r²SCAN+rVV10 run on bare α-quartz SiO2(0001), closed by siloxane bridges, band of the rock of CH2 bonded to C and N (mixed with the rock of CH3 bonded to C; 2 modes per cell) at the reacting site after the step Hf(NEtMe)4 → Hf(NEtMe)3* + NEtMe*, 1.4 nm² cell (remark: the product may have lower forms) finished: share of the assigned vibration in the band = 47 %
r²SCAN+rVV10 run on organosilicate glass (SiCOH) with CH2 as a quarter of its bridges (modelled as Si32C16O48H32), reaction Si-O + NH3 → Si-NH2 + H-O of one molecule with one Si-O bond, at one 1.62 Å bond picked for a low transition state, with the attacked Si bonded to 4 O, and the leaving O to 2 Si at an angle of 162° to the bond, in the product (remark: the glass is a bond-switching model) finished: Bader effective charge of the Si being attacked = 3.23 e, AIM charge on the departing oxygen atom = -1.50 e, Bader charge of the nitrogen from the molecule = -1.67 e, Bader charge on the transferred H atom = 0.68 e
harmonic transition-state theory on optB88-vdW//rev-vdW-DF2 run on bond-breaking step MoO2Br2* → MoOBr2* + oxygen adatom on molybdenum (110) with a preadsorbed NH density of 7.1 nm⁻², 1.12 nm² cell (remark: the same calculation in rev-vdW-DF2 missed its lab check on clean surfaces' barriers; the layer rearranges into a higher form than its reference, and a lower one may exist; the layer has a lower arrangement that the search missed; the search may have missed a lower arrangement of the layer; may be too fast, as any rise to the separated fragments isn't counted) finished: log10 of the forward rate constant in s⁻¹ at 200 °C = 8.0, log10 of the forward rate constant in s⁻¹ at 300 °C = 8.8, log10 of the forward rate constant in s⁻¹ at 400 °C = 9.4
DFT (r2SCAN) run on interstitial F in amorphous In-Ga-Zn oxide (In:Ga:Zn = 10:1:1), charge -1, as a fluoride ion, with F bonded to In at 2.19 Å, In at 2.28 Å, In at 2.32 Å (remark: a learned potential made the glass) finished: highest local vibrational mode frequency of the defect (harmonic, frozen host) = 360 1/cm, QTAIM charge of that F atom = -0.81 e